Computed values

crystal; space group; case; method; remark; γ_surf [J/m2]
(010)-oriented Hf1 Pd6 Zn5 surface; Cmmm, #65; t_film = 12.0 Å; HSE; doubtful: it includes the strain energy of another functional's geometry; 1.39
TiPt; P4/mmm; (110) surface, 13.8 Å film; r²SCAN; -; 2.29
(100)-oriented Cd1 Hg1 O1 Se1 surface; Pca2_1, #29; t_film = 13.4 Å; GGA-PBEsol; -; 0.36
(100)-oriented Ca1 Fe1 Ni1 Si2 surface; I-4m2, #119; t_film = 11.6 Å; PET-OMat-S (machine-learned potential); -; 1.58